Computed values

Calculations on a Zn atom (bonded to 4 O; 3.21 Å from the defect) at an O vacancy (charge +2; the missing O was bonded to 4 Zn; nearest metals Zn at 2.4 Å, Zn at 2.5 Å, Zn at 2.7 Å, Zn at 2.8 Å and Zn at 3.2 Å) in amorphous oxide of Ga and Zn in the atomic ratio 1:2 with DFT (r2SCAN) (remark: such values missed their lab check; a learned potential made the glass; the sign means little, as η is near 1) yield a ⁶⁷Zn quadrupole coupling C_Q (eQV_zz/h) of -26.5 MHz and a η_Q of 1.